{"compound": "Ta2AlC", "space_group": "#194", "system": "Cu interstitial migration", "method": "optB86b-vdW on r2SCAN geometries", "remark": "not checked against measurements", "in-plane migration barrier, (001) plane [eV]": 0.84, "upper bound on the 3D migration barrier [eV]": 7.93, "highest saddle-point energy along the Cu diffusion path relative to bulk Cu [eV]": 1.55}
{"compound": "clean (100) surface of tungsten", "system": "one impact of a neutral 25 eV He atom, incident along the normal, on a line that passes 0.77 Å from W at the top and 1.23 Å from W 1.5 Å below the top, slab at 0 K, at the moment of the greatest force on the projectile", "method": "r2SCAN+rVV10 on r2SCAN geometries", "remark": "not checked against measurements; one trajectory, not a mean", "potential energy relative to the slab at rest and the projectile at infinity [eV]": 22.50}
{"compound": "germanium (Ge)", "space_group": "#227", "system": "under [100] uniaxial tensile stress", "method": "r2SCAN", "strain energy at 1% tensile strain [meV atom⁻¹]": 0.7, "strain energy at 2.5% tensile strain [meV atom⁻¹]": 4.6, "strain energy at 5% tensile strain [meV atom⁻¹]": 18.4, "strain energy at 7.5% tensile strain [meV atom⁻¹]": 41.1, "strain energy at 10% tensile strain [meV atom⁻¹]": 72.1, "strain energy at 12.5% tensile strain [meV atom⁻¹]": 110.5}
{"compound": "amorphous phase of In-Ga-Zn-O with 4:2:3 cation stoichiometry", "system": "32 In atoms, no defects, quench #3", "method": "r2SCAN", "remark": "such values missed their lab check, which had only other elements; a learned potential made the glass", "average magnitude of the ¹¹⁵In quadrupole coupling constant C_Q over all In atoms [MHz]": 198, "magnitude of the ¹¹⁵In quadrupole coupling constant C_Q averaged over the 3 atoms with 4 O nearest neighbors [MHz]": 270, "magnitude of the ¹¹⁵In quadrupole coupling constant C_Q averaged over the 14 atoms with 5 O nearest neighbors [MHz]": 210, "magnitude of the ¹¹⁵In quadrupole coupling constant C_Q averaged over the 14 atoms with 6 O nearest neighbors [MHz]": 177}
{"compound": "hydroxylated α-Al2O3(0001), with 15.3 bridging OH per nm²", "system": "etch step *Al + *OH + HCl(g) + H2O(g) → *Al-Cl + H2O(g) + H2O(g) (HCl turning OH into H2O, with H2O as the proton's relay), 1.37 nm² cell", "method": "r2SCAN+rVV10", "zero-point contribution to the reaction energy with reactants and products both at infinite separation [eV]": 0.01}
{"compound": "the aqueous cleavage of the Si-O bond of Si(CH3)-O at a corner of the cage Si4O6, whose other corners bear H (a cluster model of a low-k organosilicate) by H3PO4", "system": "3 further explicit waters, etchant at 1 mol/L, associative path", "method": "r2SCAN-D4/SMD//B3LYP-D4", "remark": "this method missed its lab check", "ΔG‡(25 °C, largest rise from reactants or any earlier minimum) [kJ/mol]": 62.4, "common logarithm of the transition-state theory (TST) rate per bond per second in 1 molar etchant at 25 °C": 1.9}
{"compound": "α-cristobalite SiO2(101) with 4.9 single silanols per nm²", "system": "band of the Si-O stretch of OH bonded to Ga and Si (mixed with the motion of the slab's own bonds; one mode per cell) at the reacting site after the step O-H* + GaMe3 → O-GaMe2* + CH4, 1.6 nm² cell", "method": "PBEsol", "remark": "such values missed their lab check in r2SCAN+rVV10; the product may have lower forms", "harmonic frequency ω [1/cm]": 844}
{"compound": "the reaction Al(dmap)I2* → Al(dmap)I* + I* on Al-terminated θ-CuAl2(001)", "system": "dmap: 1-dimethylamino-2-propoxide", "method": "RPBE//rev-vdW-DF2", "remark": "this method puts whole depositions too far uphill", "ΔE_rxn (species adsorbed separately) [eV]": -0.17}
{"compound": "IGZO (InGaZnO4)", "space_group": "#10", "system": "N interstitial (N_i), ordered-cation model, N↑ − N↓ equivalent to 0 μB at q = +3 and 1 μB at q = +2", "method": "r2SCAN + one-dimensional multiphonon theory with HSE06 coupling", "remark": "a lower electronic state was found; an unsure charge correction; from an extrapolated curve; other routes probably dominate; depends on where the coupling is taken; such values missed their lab check badly, and real capture can be far faster", "σn(T = 300 K) for direct multiphonon capture of an electron at a defect of charge +3 [cm²]": 6.9e-17}
{"compound": "ordered ZnSe0.25S0.75", "space_group": "#215", "system": "substitutional Sb impurity at the Se site (Sb_Se), ordered alloy", "method": "HSE06", "nearest-neighbour Sb–S distance, charge state +5 [angstrom]": 2.45, "off-center displacement of Sb (charge state +5) [angstrom]": 1.91, "nearest-neighbour Sb–Zn distance, charge state +1 [angstrom]": 2.61, "off-center displacement of Sb (charge state +1) [angstrom]": 0.05, "nearest-neighbour Sb–Zn distance, charge state 0 [angstrom]": 2.52, "off-center displacement of Sb (charge state 0) [angstrom]": 0.05}
{"compound": "wz-Al0.67Sc0.33N with a cation-site Y concentration of 8.33%", "system": "(0001) film under -2% biaxial strain, one quasirandom Al28Sc16Y4N48 supercell, lowest of the unconstrained polarization-reversal paths found, 48 f.u. reversed", "method": "HSE06 on r2SCAN+rVV10 geometries", "remark": "not checked against measurements", "polarization reversal barrier [meV per formula unit]": 67.4}
{"compound": "Cu5 cluster on Cu(111)", "system": "lowest-energy 2D structure, lying flat", "method": "r2SCAN+rVV10", "minimum Cu–Cu distance within the cluster [angstrom]": 2.44, "closest contact with a surface Cu atom [angstrom]": 2.38, "net Bader charge of the cluster [e]": 0.04, "net spin magnetization of the cluster by Hirshfeld partitioning [μ_B]": 0.0, "metal–support adhesion energy of the whole cluster, with the free cluster held in its adsorbed shape (positive if bound) [eV]": 8.78}
{"compound": "Si(110)–H surface", "system": "band of the bend of SiH bonded to three Si (4 modes per cell) at the reacting site before the step H* + H* → H2(g) (at two bonded surface atoms (Si-H and Si-H)), slab model with a cell area of 1.3 nm²", "method": "PBEsol", "remark": "not checked against measurements", "per-cell infrared absorption intensity for light polarized normal to the surface [km/mol]": 1.8}
{"compound": "O2 at the H-terminated 4H-SiC(0001) surface, one H atom per topmost Si", "system": "undissociated, 1.02 molecules/nm²", "method": "r2SCAN+rVV10", "remark": "at best metastable, as a reacted form is lower in r2SCAN+rVV10", "closest nonbonded contact between adsorbate O and surface H [angstrom]": 2.96, "largest change in O-O bond length on adsorption [angstrom]": 0.001}
{"compound": "gaseous CoBr", "system": "name: cobalt monobromide", "method": "ωB97X-D3(BJ)", "E_ZPE [eV]": 0.019, "vibrational frequency (harmonic) [1/cm]": 306}
{"compound": "wurtzite zinc(II) oxide", "system": "Zn vacancy defect neighboring a substitutional In impurity at the Zn site (Vac_Zn–In_Zn), charge 0, spin 1/2, about C1 symmetry, nucleus: O with 4 Zn at 1.96 to 1.98 Å, 3.0 Å from the atom with the most spin", "method": "DD-PBE0 on HSE06 geometries", "isotropic part of the ¹⁷O hyperfine tensor [MHz]": -4.07, "A_dip(¹⁷O) (A∥ = A_iso + 2A_dip) [MHz]": -6.10, "¹⁷O quadrupolar coupling constant CQ [MHz]": -0.50, "Voronoi spin population of the atom [electrons]": 0.033}
{"compound": "Rh(CH3)F5(a) → RhF5(a) + CH3(a) on the rhodium (111) surface", "method": "harmonic transition-state theory on r2SCAN+rVV10//rev-vdW-DF2", "remark": "the same calculation in rev-vdW-DF2 missed its lab check on barriers; may be too high, as its change with spin is borrowed; a much lower path may exist; the slab's lower magnetic state isn't used", "log10 kb (s⁻¹ per site, unit coverages) at 300 °C": -6.0}
{"compound": "the gas-phase dissociative ionization e⁻ + SiH3(Me-amd) → SiH3⁺ + Me-amd + 2 e⁻", "system": "Me-amd: N,N'-dimethylacetamidinato", "method": "r2SCAN-D4//ωB97X-D3(BJ)", "remark": "not checked against measurements", "thermochemical threshold at 0 K [eV]": 11.89}
{"compound": "formation of CH3C(O)CHC(CH2)O* + OH* from acac* + O* on the Ru(10-11) facet", "system": "acac: acetylacetonate", "method": "optB88-vdW//rev-vdW-DF2", "remark": "not checked against measurements", "ΔE_rxn (species adsorbed separately) [eV]": 0.00}
{"compound": "amorphous phase of In-Ga-Zn-O with 5:1:3 cation stoichiometry", "system": "In atom (bonded to 5 O at 2.05 to 2.22 Å), no defects, quench #4", "method": "r2SCAN with semicore states", "remark": "such values missed their lab check, which had only other elements; a learned potential made the glass", "indium-115 quadrupolar coupling C_Q [MHz]": 200}
{"compound": "the reaction CH2CH* → CH2* + CH* on Si-terminated hexagonal MoSi2(10-11)", "method": "harmonic transition-state theory on rev-vdW-DF2", "remark": "this method missed its lab check on barriers", "log10(kf/s⁻¹) at 200 °C": 3.0, "log10(kf/s⁻¹) at 300 °C": 4.8, "log10(kf/s⁻¹) at 400 °C": 6.0, "log10 kb (s⁻¹ per site, unit coverages) at 300 °C": 3.2}
{"compound": "tetragonal polymorph of ZrO2 (P42/nmc) with germanium replacing 6.25% of the host cations", "system": "on a (001) polar-phase template at +2% epitaxial strain, in its own energetically favored orientation, one Zr30Ge2O64 quasirandom configuration", "method": "r2SCAN+rVV10", "remark": "this method missed its lab check; the tetragonal cell is distorted, and is tetragonal only on average", "energy above the polar Pca2_1 film [meV per formula unit]": -15.2}
{"compound": "clean (001)-oriented C54 TiSi2 surface", "system": "C atom (bonded to 3 H and Si; one of 3 alike) of intact adsorbed SiMe3Cl, surface concentration Γ = 0.64 nm⁻²", "method": "r2SCAN+rVV10", "remark": "the thin slab distorts; the surface is metastable, as it has a lower form; at best metastable, as a reacted form is lower", "d(C–H) [angstrom]": 1.09, "d(C–Si) [angstrom]": 1.86, "perpendicular height above the outermost heavy atom of the adsorbate-free substrate [angstrom]": 5.4}
{"compound": "reactant-side complex along the gas-phase abstraction path from NiCl2 + CH3 to NiCl + CH3Cl", "system": "multiplicity: doublet", "method": "PBE0-D3(BJ)//ωB97X-D3(BJ)", "remark": "not checked against measurements; spin-contaminated", "enthalpy relative to the separated reactants at 298 K [kJ/mol]": -113.5}